We ran RPBE ΔSCF on r2SCAN+rVV10 geometries on a surface Co atom (bonded to 9 Co, and to Cl and Mo of the adsorbate; 0.1 Å above the adsorbate-free surface's top heavy atom; one of 2 alike) beside the adsorbed product of the step MoCl3* → MoCl2* + Cl* (earlier: MoCl5 dissociates at its bond to Cl, then the fragment gives Cl to the face) on bare Co(0001) surface (at a coverage of 1.19/nm²) (remark: its lab check passed, but had no case like this; its calibration, in a metal, may not carry over; the product may have lower forms; about the mean of a spin-split line) and found that its Co 2p3/2 core-level binding energy relative to EF (calibrated against one experimental peak) is 778.14 eV. We ran r2SCAN ΔSCF on r2SCAN+rVV10 geometries on a surface Co atom (bonded to 7 Si, and to I of the adsorbate; 0.5 Å below the adsorbate-free surface's top heavy atom; one of 2 alike) beside intact adsorbed HfI4 on bare CoSi2(111), ending in a Si-Co-Si trilayer (coverage 0.91 per nm²) (remark: its lab check passed, but had no case like this; its calibration, in a metal, may not carry over; at best metastable, as a reacted form is lower) and found that its Co 2p3/2 core-level binding energy relative to EF (calibrated against one experimental peak) is 778.30 eV.